Simulation summary

formula; symmetry; case; method; remark; result
non-crystalline Ga-Zn oxide of metal composition Ga:Zn = 2:1; -; O atom (neighbours Ga at 1.82 Å (which has 4 O), Zn at 1.93 Å (4 O), Zn at 1.94 Å (4 O)), melt-quench model no. 2, without defects; HSE06 ΔSCF on r2SCAN geometries; "not checked against measurements; a learned potential made the glass"; O 1s XPS binding energy shift vs. the mean over O atoms in the defect-free film -0.29 eV
gas-phase reaction InMe(NH2)2 → InMe(NH2) + NH2; -; -; a collision-limit estimate on r2SCAN-D4//PBE0-D3(BJ); not checked against measurements; "upper limit of log10 k∞ (k∞ in s⁻¹) at 200 °C -12.8; upper limit of log10 k∞ (k∞ in s⁻¹) at 300 °C -7.4; upper limit of log10 k∞ (k∞ in s⁻¹) at 400 °C -3.5"
amorphous SiO2 with 4.1 OH/nm²; -; pentakis(dimethylamido)tantalum adsorbed, 10 Pa gas pressure, 1.45 nm² cell; transition-state theory on HSE06-D3(BJ)//r2SCAN+rVV10; "not checked against measurements; one patch of a glass that a learned potential made; the slab has a lower form"; log10(θ) at adsorption-desorption equilibrium for the intact molecule, 250 °C, reactions ignored -4.0
gaseous Ag(PF3); -; name: (trifluorophosphine)silver; ωB97X-D3(BJ); -; "Hirshfeld charge of the silver atom 0.01 e; Hirshfeld charge on coordinated phosphorus trifluoride -0.01 e; Hirshfeld spin population on the Ag atom 0.84; Hirshfeld spin population on the trifluorophosphine ligand 0.16"
bare tungsten(110); -; "reaction C4H10O3P* + H2 → BuPO3H2 + H* at a full inhibitor layer of butylphosphonic acid (bound by BuPO3H2 → PC4H10O3* + ½ H2; 5.4 per nm²), 10 Pa gas pressure, 1.48 nm² cell"; transition-state theory on r2SCAN+rVV10; "this method missed its lab check on layers' densities and losses; the loss may only thin the layer"; "log10(r_net / s⁻¹) per site at 150 °C, competing reactions neglected -23.5; log10(r_net / s⁻¹) per site at 250 °C, competing reactions neglected -16.8; log10(r_net / s⁻¹) per site at 350 °C, competing reactions neglected -12.4; log10(r_net / s⁻¹) per site at 450 °C, competing reactions neglected -9.2"
vitreous Al2SiO5; -; reaction Si-O + HF → Si-F + H-O of one molecule with one Si-O bond, in the product formed at one bond taken as typical, 1.64 Å long, attacked Si 4-fold coordinated by O, leaving O attached to 1 Si and 1 Al at 129° from the bond; r2SCAN+rVV10; "a learned potential made the glass; the molecule splits at another bond first"; "atoms-in-molecules (AIM) charge on the Si undergoing attack 3.26 e; Bader charge on the leaving O atom -1.48 e; net Bader charge on the reacting molecule's F -0.87 e; net Bader charge on the transferring H 0.65 e"
aqueous-phase Ti–O bond scission via O-attack of NH2OH on the TiO2 model cluster Ti(OH)3-OTi(OH)3; -; direct reaction in 1 M etchant without forming an adduct, 3 extra explicit solvent waters; LC-ωPBE-D3(BJ)/SMD//B3LYP-D4; "this method missed its lab check; includes the metal's uptake of water; the metal may hold too few waters; forms with a further bridge, which can be much lower, were left out"; "ΔG_RC relative to isolated reactants (T = 25 °C) 0.2 kJ/mol; Gibbs free energy of the product complex relative to the separated reactants at 25 °C 32.5 kJ/mol"
Ca-doped rutile TiO2 with 2 Ca replacing Ti and 2 O vacancies per 8 formula units; -; lowest arrangement found, stress-free, space group Ima2, the ideal rutile cell's axes a ≤ b, single domain at 0 K and fixed strain; r2SCAN+rVV10 with PBEsol's Born charges and ε∞; "this method missed its lab check; the rutile cell is probably only metastable; the rutile cell is partly reconstructed; undoped rutile TiO2 comes out much too soft"; "lowest principal static dielectric constant 10.6; middle eigenvalue of ε_static 29.1; largest principal static dielectric constant 30.5"
one Mn adatom on freestanding intact graphene with the in-plane lattice expanded by 6% biaxially; -; adatom at its binding site; r2SCAN+rVV10; this method missed its lab check; distance of the atom from the monolayer mid-plane 2.01 Å
CH2NHC* on Ni(111); -; -; r2SCAN+rVV10//rev-vdW-DF2; the same calculation in rev-vdW-DF2 missed its lab check; formation energy taking CH4(g), NH3(g) and H2(g) as reference states 3.19 eV
clean TiN(100) slab; -; "N atom (bonded to 2 C and Ta; N-C 1.44 Å, N-Ta 2.06 Å) of intact adsorbed Ta(NMe2)5, adsorbed at a surface density of 0.86 × 10¹⁴ per cm²"; PBEsol ΔSCF on r2SCAN+rVV10 geometries; "its lab check passed, but had no case like this; the hole is probably overscreened in this small cell; a charge-transfer final state, so the main line may lie higher"; "N 1s XPS peak position on a Fermi-referenced binding-energy scale calibrated with one measured line 398.49 eV; XPS chemical shift of N 1s from the substrate component 1.05 eV"
a-In–Ga–Zn–O with cation ratio In:Ga:Zn = 10:1:1; -; "O atom (bonded to 2 In and 1 Ga; 2.98 Å from the defect) at an O vacancy holding one H (charge -1; as H on metal; the missing O was bonded to 3 In; nearest metals In at 2.1 Å, In at 2.1 Å, In at 3.1 Å, In at 3.6 Å and Ga at 3.7 Å)"; r²SCAN; "such values missed their lab check; a learned potential made the glass; it may ionize in a larger cell; metals trap two of the electrons, and in HSE06 such forms are almost never as stable as charge +1; includes a lasting rearrangement of the glass"; "¹⁷O NMR quadrupolar coupling parameter C_Q 4.60 MHz; asymmetry η_Q of the quadrupole coupling tensor 0.57"
gas-phase reaction MoO(OEt)4 → MoO(OEt)3 + OEt; -; -; r2SCAN-D4//PBE0-D3(BJ); not checked against measurements; ΔH_diss(298 K) of the bond 288.0 kJ/mol
(100) face of β-ZrF4; -; reaction Zr* + 4 F* + 2 CO(g) → Zr vacancy + ZrF4(CO)2(g) at a top Zr atom (originally bonded to 6 F), 1.54 nm² supercell; r2SCAN+rVV10; not checked against measurements; overall energy of reaction per atom etched 2.83 eV
single interstitial Ga atom in a-Al2O3; -; mean of per-cell minimum-energy sites; r2SCAN+rVV10 on r2SCAN geometries; "not checked against measurements; a learned potential made the glass; charge or spin leaves the guest in some cells"; ε(+/0) − E_v 3.92 eV
I_ad on Ir(111); -; -; detailed balance with unit sticking on r2SCAN+rVV10//rev-vdW-DF2; the same calculation in rev-vdW-DF2 missed its lab check on binding energies; "log10 of the rate constant for desorption in s⁻¹ at 200 °C -21.0; log10 of the rate constant for desorption in s⁻¹ at 300 °C -14.9; log10 of the rate constant for desorption in s⁻¹ at 400 °C -10.6"
beryllium telluride; F-43m; four-layer ABAB-stacked (hexagonal) inclusion on (111), both interfaces combined, period 52 Å; HSE06 on r2SCAN geometries; "not checked against measurements; a shift away from the gap comes only from the repetition"; "computed band-gap shrinkage 0.005 eV; ΔE_v relative to the perfect crystal 0.046 eV; conduction-band-edge shift with respect to the defect-free crystal, ΔE_CBM 0.042 eV"
Mo(N(CH3)2)3 adsorbed on Si-terminated tetragonal MoSi2(112) precovered with 15.7 Si per nm²; -; supercell area of 1.65 nm²; r2SCAN+rVV10//rev-vdW-DF2; "the same calculation in rev-vdW-DF2 missed its lab check on clean surfaces; the surface itself rearranges; an adsorbed state may be short-lived; the search may have missed a lower arrangement of the layer; the layer is metastable"; "E_form using solid Mo and CH4, NH3 and H2 gases as references 5.11 eV; ΔE_ads relative to the clean surface (positive = weaker adsorption) 1.70 eV"
interstitial H in amorphous In-Ga-Zn oxide (In:Ga:Zn = 2:2:1); -; 168-atom sample no. 5; r²SCAN; "a learned potential made the glass; not checked against measurements"; "average energy across every O site relative to the most stable form found, +1 charge state 0.97 eV; energy standard deviation across all O sites, charge +1 0.43 eV"
gaseous ZrH2F2; -; name: difluorodihydridozirconium; r2SCAN-D4//ωB97X-D3(BJ); not checked against measurements; "vertical IP 10.95 eV; adiabatic ionization energy (rearranged cation) 8.54 eV; vertical electron affinity EA_v 0.51 eV; adiabatic electron affinity 0.80 eV; vertical detachment energy of the anion 1.14 eV"
dissociation of adsorbed cyclo[C(C(CH)(CH3))CHCHC(CH2)CHCH] into cyclo[C(C(C)(CH3))CHCHC(CH2)CHCH]* and H* on Ru(0001); -; -; optB88-vdW//rev-vdW-DF2; the same calculation in rev-vdW-DF2 missed its lab check; E_TS − E_IS, with the adsorbed reactant as initial state 0.26 eV
amorphous Al2O3 with 7.2 OH per nm²; -; O atom (bonded to S) of intact adsorbed MeSO3H, coverage 0.90 per nm²; r2SCAN on r2SCAN+rVV10 geometries; "one small patch, and a learned potential made the glass; the surface is metastable, as it has a lower form; at best metastable, as a reacted form is lower"; "ground-state Bader charge of O -1.31 e; Bader charge on core-ionised O, counting the hole's positive charge -0.72 e; number of electrons gained by the adsorbate on core-hole formation from Bader analysis, which overestimates the charge transfer 0.10"
gas-phase dissociative electron attachment e⁻ + BMeCl2 → BMeCl⁻ + Cl; -; -; r2SCAN-D4//ωB97X-D3(BJ); not checked against measurements; 0 K thermochemical limit for the reaction 4.71 eV
AlZr; Cmcm; Al vacancy (V_Al); RPBE + transition-state theory with r2SCAN vibrations; the same calculation in r2SCAN missed its lab check on diffusion in compounds; log10 of the defect diffusion coefficient along the c axis in cm²/s at 300 °C -10.6
single iridium adatom at a close-packed step of Ta(110); -; -; transition-state theory on RPBE with PBEsol's prefactor; the same calculation in r2SCAN+rVV10 missed its lab check on barriers; "Γ_edge per path for hops along the step foot at 25 °C 21 s⁻¹; Γ_edge per path for hops along the step foot at 100 °C 3200 s⁻¹; Γ_edge per path for hops along the step foot at 250 °C 980000 s⁻¹; Γ_edge per path for hops along the step foot at 400 °C 2.4e+07 s⁻¹"
bare Cu(111); -; "reaction [C5H4N]* + Hf(NMe2)4 → NMe2* + [C5H4N]Hf(NMe2)3* (Hf(NMe2)4 = tetrakis(dimethylamido)hafnium) at a full inhibitor layer of pyridine (bound by pyridine → C5H4N* + ½ H2; 4.7 per nm²), less one molecule per cell,, 1.48 nm² cell, gas at 10 Pa"; transition-state theory on optB88-vdW//r2SCAN+rVV10; "not checked against measurements; from a constrained structure, not a true saddle; the final products' energy is unknown; with estimated vibrations"; "log10(r_net / s⁻¹) per site at 150 °C, competing reactions neglected -13.8; log10(r_net / s⁻¹) per site at 250 °C, competing reactions neglected -12.2; log10(r_net / s⁻¹) per site at 350 °C, competing reactions neglected -11.1"
non-crystalline In-Zn oxide of metal composition In:Zn = 1:5; -; "Zn atom (bonded to 3 O; to 4 O without the defect; 1.66 Å from the defect) at an O vacancy (charge 0; the missing O was bonded to 4 Zn; nearest metals Zn at 1.4 Å, Zn at 1.7 Å, Zn at 2.1 Å, Zn at 2.5 Å and Zn at 3.6 Å)"; r²SCAN; "not checked against measurements; a learned potential made the glass; with the core hole its sign may differ"; "initial-state contribution to the Zn 1s binding energy shift from the average over Zn atoms in the defect-free film 1.23 eV; initial-state Zn 1s core-level shift (CLS) from the same atom's binding energy in the pristine structure 0.95 eV"
low-density a-InGaZnO4 model with ρ = 5.53 g·cm⁻³; -; O atom (bonded to 2 In and 1 Zn at 1.96 to 2.07 Å), melt-quench model no. 7, without defects; r2SCAN with semicore states; "such values missed their lab check; a learned potential made the glass"; ¹⁷O NMR quadrupolar coupling parameter C_Q -3.44 MHz
Sc + Co system (two neutral atoms in free space); -; collision treated classically, repulsive wall only, lowest state found, as a function of relative translational energy; scalar-relativistic MP2; "not checked against measurements; far from CCSD(T), as second order isn't enough"; "diffusion cross section at 100 eV 2.83 Å²; diffusion cross section at 300 eV 1.79 Å²; diffusion cross section at 1000 eV 0.993 Å²; diffusion cross section at 3000 eV 0.497 Å²"
vitreous AlN; -; reaction Al-N + HBr → Al-Br + H-N of one molecule with one Al-N bond, one site picked for a low TS, d(Al–N) = 1.86 Å, CN(attacked Al) = 4 N, CN(leaving N) = 4 Al, ∠Al–N–Al = 86°, 107°, 162° to the bond; r2SCAN+rVV10; "this method missed its lab check on reaction energies; a learned potential made the glass; other bonds change too; the search is unsure in glasses with a metal; the molecule falls apart with no barrier; the attacked bond doesn't fully break"; ΔE_rxn (vs. free molecule + empty glass, negative = favourable) 0.13 eV
disilicon dinitride oxide; Cmc21; oxygen divacancy (V_O–V_O), charge 0, atom: N with 3 Si at 1.74 to 1.76 Å, 2.6 Å from the defect; PBEsol ΔSCF on r2SCAN geometries; such values missed their lab check; N 1s binding energy shift with respect to the pristine bulk -0.15 eV
AlCl3 on clean Ta-terminated θ-TaN(0001); -; undissociated, 1.12 molecules/nm²; RPA@PBEsol//r2SCAN+rVV10; "not checked against measurements; counts from the monomer, though the vapour can be largely dimers; the surface is metastable, as it has a lower form; at best metastable, as a reacted form is lower in r2SCAN+rVV10"; adsorption energy, defined as E(adsorbate/surface) − E(surface) − E(free adsorbate) -2.38 eV